compound	symmetry	system	theory	remark	result
tetragonal HfZr3VN5	I4mm	neutral vacant Zr site (Va(Zr)) (site 2 of 3), calculated in a cell of 50 atoms	DFT-r2SCAN	not the ground state	DOS near EF (about ±0.4 eV) 0.332 states/eV per atom; spin polarization near EF 28.74 %; net magnetic moment of the simulation cell (spin only) 11.38 μ_B; maximum local spin moment 1.987 μ_B
tetragonal Nb2Si2BiSb	P4mm	-	SG4	-	DOS near EF (about ±0.4 eV) 0.281 states/eV per atom